Simulation summary

crystal; space group; system; functional; remark; result
Nb2ReS3Se3; Cm; -; r2SCAN+SOC; -; density of states within about 0.2 eV of the Fermi level 0.369 states/eV per atom
Cu3Mo13; Amm2, #38; under +0.75% shear between [100] and [001]; optPBE-vdW; -; density of states within about 0.4 eV of the Fermi level 0.825 states/eV per atom
CaAgZnSi2; C2; -; SCAN+rVV10; doubtful: it includes the strain energy of another functional's geometry; formation energy -0.33 eV per atom
Pd2Ga3; P63/mmc, #194; -; HSE06; -; formation energy -0.56 eV per atom